Computed values

Calculations on an ordered monolayer of the silanetriol C18H40O3Si (O-H* + R-Si(OH)3 → O-Si(OH)2R* + H2O, R = octadecyl) on hydroxylated monoclinic ZrO2(-111), with 4.5 bridging OH per nm² (4.51 molecules per nm², 2 per cell) with BEEF-vdW on rev-vdW-DF2 geometries (remark: this kind of calculation missed its lab check; such changes were mostly too negative; the silanes aren't cross-linked; includes a rearrangement of the surface) yield a work function shift ΔΦ on coating (vacuum-level step, excluding band bending) of 0.78 eV. With r²SCAN on r²SCAN+rVV10 geometries, we obtain for an N atom (in C12H31MoN4, which has no bond to the surface; bonded to C and Mo; one of 2 alike) of reacted Mo(NtBu)2(NMe2)2 (turned into C12H31MoN4 (with H from the slab, with no bond to the surface)) on 1 ML H(fcc)/Ru(0001) (adsorbed at an areal density of 0.63/nm²) (remark: other products may be lower) a ground-state Bader charge of N of -1.15 e and a range of initial-state N 1s core-level shifts among like atoms (max − min) of 0.15 eV. With r2SCAN, we obtain for the Ag_{Zn} defect in zinc-blende ZnS (most stable geometry for each charge state) (remark: not checked against measurements) a min eig(P_ij), elastic dipole tensor, q = +1, E_F − E_VBM = 0 (positive for expansion) of 2.6 eV, an elastic dipole P_mid (intermediate eigenvalue, positive for outward expansion of the crystal), charge +1, E_F = VBM of 2.6 eV and a largest elastic dipole eigenvalue at charge +1, Fermi energy at the valence-band maximum (positive if the lattice expands) of 5.5 eV. Calculations on a Zn atom (bonded to 4 O; 3.70 Å from the defect) at an O vacancy with one H 2.5 Å away (charge -1; as H on metal; the missing O was bonded to 1 Ga and 2 Zn; the metals nearest to the vacant site are Zn at 1.3 Å, Ga at 1.7 Å, Ga at 2.8 Å, Zn at 2.9 Å and Zn at 3.4 Å) in non-crystalline In–Ga–Zn oxide with [In]:[Ga]:[Zn] = 1:3:6 with r2SCAN (remark: such values missed their lab check; a learned potential made the glass; metals trap two of the electrons, and in HSE06 such forms are almost never as stable as charge +1) yield a ⁶⁷Zn quadrupolar coupling constant C_Q of 31.7 MHz and an electric-field-gradient (EFG) asymmetry η of 0.21. Calculations on HF2⁻ attack on an AlF2(H2O)-NHAl(OH)2(H2O) cluster representing AlN with Al–N bond rupture in aqueous medium (3 additional explicit waters, etchant concentration 1 mol/L, via initial coordination of the entering group to the metal) with r²SCAN-D4/SMD//B3LYP-D4 (remark: this method missed its lab check; the metal has fewer neighbors than in many solids, so may react far more easily than its film; the metal may hold too few waters; ωB97M-V's barriers on metals are below measured ones; forms with a further bridge, which can be much lower, were left out) yield a Gibbs energy of activation at 25 °C taken as the largest increase from the reactants or any preceding minimum of 34.9 kJ mol⁻¹ and a base-10 logarithm of the per-bond Eyring rate in s⁻¹ at 25 °C and an etchant concentration of 1 mol L⁻¹ of 6.7. With PBEsol, we obtain for the band of the Al-O stretch of OH bonded to Al, Ga and In (mixed with the Ga-O stretch of O bonded to Al, Ga and In; 2 modes per cell) at the reacting site after the step O-H* + O-AlMe2* → (O)2AlMe* + CH4 (earlier: AlMe3 monomer binds at O-H and loses Me as CH4) on amorphous InGaZnO4 with 6.9 OH per nm² (1.2 nm² cell) (remark: such values missed their lab check in r2SCAN+rVV10; one small patch, and a learned potential made the glass; another conformer than in r2SCAN+rVV10; the product may have lower forms) a mean harmonic wavenumber weighted by IR intensity of 578 cm^-1. Calculations on an O atom (bonded to 2 In and 2 Ga; 2.64 Å from the defect) at an O vacancy (charge +2; the missing O was bonded to 2 In and 2 Ga; nearest metals In at 2.1 Å, Ga at 2.2 Å, In at 2.2 Å, Ga at 2.5 Å and Ga at 3.7 Å) in amorphous In-Ga-O with In:Ga = 2:1 with r2SCAN (remark: such values missed their lab check; a learned potential made the glass; the sign means little, as η is near 1) yield a ¹⁷O quadrupole coupling constant (C_Q) of -2.58 MHz and an electric-field-gradient (EFG) asymmetry η of 0.96. With optB88-vdW//rev-vdW-DF2, we obtain for SiH3Cl* → SiH2Cl* + H* on Cl-precovered, Si-terminated CoSi2(111) (9.9 Cl/nm²) (slab cell with a surface area of 1.12 nm²) (remark: the same calculation in rev-vdW-DF2 missed its lab check on clean surfaces' barriers; the surface itself rearranges; the layer has a lower arrangement that the search missed; the layer rearranges into a higher form than its reference, and a lower one may exist; may include a further rebuilding of the surface; DFT didn't follow the whole path) an activation energy from the adsorbed reactant of 1.44 eV. Calculations on N on O's site next to Si on Ga's site in beta-Ga2O3 (space group C2/m) (charge 0, at a 4-fold site of O and a 4-fold site of Ga, Cs symmetry, atom: the defect's Si, with 3 O and 1 N as neighbours) with r2SCAN yield an on-site force constant along the stiffest axis (all other atoms fixed) of 39.9 eV/Å², an on-site force constant along the intermediate principal axis (all other atoms fixed) of 39.3 eV/Å² and a smallest eigenvalue of the on-site force-constant matrix with all other atoms held fixed of 33.9 eV/Å². Calculations on gallium nitride (GaN) (space group F-43m, cubic) ([100] tensile deformation with full transverse and shear relaxation) with r2SCAN yield a dilatation at 15% applied strain in tension of 6.0 %, a dilatation at 17.5% applied strain in tension of 7.4 %, a dilatation at 20% applied strain in tension of 9.0 %, a dilatation at 22.5% applied strain in tension of 10.7 %, a dilatation at 25% applied strain in tension of 12.5 % and a dilatation at 27.5% applied strain in tension of 14.4 %. Calculations on a missing arsenic atom near the interface of In0.5Al0.5As coherently grown on In0.5Ga0.5As(001) (in the In0.5Ga0.5As, 6.6 Å away from interface 1, site bonded to 2 gallium and 2 indium atoms) with TASK (remark: one site in one model; shallow levels aren't counted) yield a lowest-energy charge state with the Fermi level at the In0.5Ga0.5As valence band edge of 1 e and a favored charge state under n-type-limit conditions, E_F = E_C of In0.5Ga0.5As of -1 e. Calculations on an ordered monolayer of the carboxylic acid C5H10O2 (R-COOH → RCOO* + H*, R = butyl, H* on a surface anion) on bare La2O3(0001) in its hexagonal polymorph (coverage 4.99 molecules nm⁻², 2 per surface cell) with rev-vdW-DF2 (remark: this kind of calculation missed its lab check; such changes were mostly too negative; includes a rearrangement of the surface) yield a work function shift ΔΦ on coating (vacuum-level step, excluding band bending) of -0.39 eV. Calculations on the reaction C2H5* + H* → C2H6(g) (recombinative desorption) at two top atoms that face each other across a trough (Al-C2H5 and Sb-H) on otherwise clean AlSb(110) (1.61 nm² cell) with HSE06-D3(BJ)//r²SCAN+rVV10 (remark: not checked against measurements) yield a reaction energy ΔE_r to the isolated products of -0.46 eV, a reaction energy to the adsorbed products, before desorption of -0.81 eV and an energy needed to release the adsorbed product into the gas phase of 0.35 eV. Calculations on a shorted capacitor of polar (Pca21) Hf0.5Zr0.5O2 (001) on Ti-ended TiN(111) and under Ta-ended TaN(111) (8 cation planes thick, ordered alloy, rock-salt TiN and rock-salt TaN strained to fit the film, abrupt single-domain model, polarization counted from cubic fluorite, polarized away from the top interface) with RPBE on r²SCAN+rVV10 geometries (remark: the same calculation in HSE06 missed its lab check; an electrode reconstructed; the film became distorted at an interface) yield an n-type Schottky barrier with polarisation pointing away from the interface of 0.87 eV, a φ_Bn at the interface where P points from the film into the electrode of 0.29 eV, a Schottky barrier for holes Φ_Bp (P away from the contact) of 3.25 eV and a hole barrier Φ_h at the interface with positive bound polarization charge of 3.83 eV. With HISS, we obtain for Si on C's site near the interface of SiO2 on 4H-SiC(11-20) (6.8 Å into the 4H-SiC from interface 1, at a site bonded to 4 Si, Fermi level at the VBM of 4H-SiC, against Si and graphite) (remark: one site in one model; not checked against measurements) a formation energy (q = +2) of 3.97 eV, a formation energy (q = +1) of 3.85 eV and a formation energy (q = 0) of 4.27 eV. Calculations on gaseous Si(CH2Ph)(OMe)3 (name: (benzyl)trimethoxysilane) with G0W0@ωB97X-D3(BJ)//ωB97X-D3(BJ) yield a binding energy of the occupied level numbered 13 from the HOMO, degenerate sets counted once of 15.4 eV, a binding energy of the occupied level numbered 14 from the HOMO, degenerate sets counted once of 15.5 eV, a binding energy of the occupied level numbered 15 from the HOMO, degenerate sets counted once of 15.9 eV, a binding energy of the occupied level numbered 16 from the HOMO, degenerate sets counted once of 16.5 eV, a binding energy of the occupied level numbered 17 from the HOMO, degenerate sets counted once of 17.0 eV and a binding energy of the occupied level numbered 18 from the HOMO, degenerate sets counted once of 17.8 eV. With PBEsol on r²SCAN geometries, we obtain for rhodium diffusion via vacancies in iridium oxide (IrO2) (space group P42/mnm, tetragonal) (replacing iridium, with an iridium-site vacancy as its partner) (remark: not checked against measurements) an E_b(solute–vacancy), with E_b > 0 for attraction of 0.01 eV. Calculations on an N atom (in C2H6N; bonded to 2 C, and to 2 Mo of the surface; one of 2 alike) of the adsorbed product of the step Ti(NMe2)3* → Ti(NMe2)2* + NMe2* (earlier: Ti(NMe2)4 dissociates at its bond to NMe2) on bare Mo(110) (coverage 0.89 per nm²) with r²SCAN ΔSCF on r²SCAN+rVV10 geometries (remark: its lab check passed, but had no case like this; the product may have lower forms) yield a N 1s core-level binding energy (CLBE, Fermi-level reference, aligned to one measured peak) of 398.43 eV. Calculations on the reaction Rh(CH2CHCH2)(CO)2* + O* → Rh(CH2CHCH2)(CO)* + CO2* on Rh(100) with rev-vdW-DF2 (remark: this method puts whole depositions too far uphill) yield a reaction energy with each species adsorbed separately of 0.43 eV. With DD-r²SCAN, we obtain for a vacancy of As in cubic BAs (space group F-43m) (net spin 1 μB at charge 0 and 0 μB at charge -1) (remark: the same atoms are lower as another defect; the spin is unsure; may be a broken-symmetry spin state) a mass-weighted atomic displacement between the relaxed 0 and -1 charge states of 0.81 amu^½ Å and a maximum displacement of any atom between the q = 0 and q = -1 geometries of 0.05 Å. Calculations on Al,Cl-codoped polar orthorhombic ZrO2 (Pca2₁) with Al on 6.25% of cation sites and Cl on 3.12% of anion sites (fully relaxed, single Zr30Al2O62Cl2 SQS) with r²SCAN+rVV10 yield a mass density of 5.815 g/cc and an effective IR-active phonon frequency of 291 cm^-1. With r²SCAN+rVV10, we obtain for (0001)-oriented wurtzite-type AlN between Ru(0001) electrodes at zero bias (8 cation planes thick, hcp Ru strained to fit the film, abrupt single-domain model, with 1/3 H added for each outermost cation at its top interface, polarized toward the top interface, planes counted from the interface that the polarization points away from) (remark: not checked against measurements) a layer-resolved density of states at E_F for cation layer 1 of 0.0066 per eV per cation, a layer-resolved density of states at E_F for cation layer 2 of 0.00058 per eV per cation, a layer-resolved density of states at E_F for cation layer 3 of 5.9e-05 per eV per cation, a layer-resolved density of states at E_F for cation layer 4 of 1.7e-05 per eV per cation, a layer-resolved density of states at E_F for cation layer 5 of 3.8e-05 per eV per cation and a layer-resolved density of states at E_F for cation layer 6 of 0.00059 per eV per cation. Calculations on the gas-phase ligand exchange CoCl2 + Al(N(CH3)2)3 → Co(N(CH3)2)Cl + Al(N(CH3)2)2Cl with PW6B95-D3(BJ)//ωB97X-D3(BJ) (remark: not checked against measurements; the saddle lies below the separated products; part of the path wasn't followed, so the barrier may be higher) yield a transition-state enthalpy at 298 K (relative to the separated reactants, quartet path) of -100.8 kJ/mol. With HSE06 on r²SCAN geometries, we obtain for InGaZnO4:Mn (R3m, 11.1% substitution on the Ga site, [Mn] = 1.4×10²¹ cm⁻³) (crystal with separate Ga and Zn layers, neutral dopants in a periodic supercell, undoped r2SCAN lattice parameters, without SOC) (remark: not checked against measurements) a mean energy of the 2nd-lowest spin-minority Mn d-like level in the CB above the VB edge of 6.29 eV, a bottom of the second-lowest minority-channel Mn d state in the conduction band, referenced to the valence band top of 6.21 eV, an E_top − E_VBM of the second-lowest minority-spin Mn d-derived level in the conduction band of 6.37 eV, a filling of the second-lowest minority-spin Mn d level in the conduction band of 0.0 % and a Mn weight of the second-lowest minority-spin Mn d state in the conduction band of 48 %.